Calculations on C substituting for Ge (site 1 of 3) in Ge3Si (Pmma) (1 in 24) with DFT (PBEsol) yield a ΔE_sub of 2.18 eV.
With DFT-LDA, we obtain for substitutional Hg on the Na site in N-phase NaNbO3 (sublattice concentration 1/8) (remark: doubtful: it includes the strain energy of another functional's geometry) a ΔE_sub of 4.46 eV.
Calculations on substitutional Zn on the Al site (site 2 of 2) in Hf4Nb2Al3C3 (C2/c, monoclinic) (sublattice concentration 1/6) with r2SCAN meta-GGA (remark: doubtful) yield a ΔE_sub of 0.57 eV.
With LAK, we obtain for substitutional Ag on the Pt site in Hf2MoPt (Fm-3m, cubic) (sublattice concentration 1/8) (remark: doubtful: it includes the strain energy of another functional's geometry) a ΔE_sub of 3.32 eV.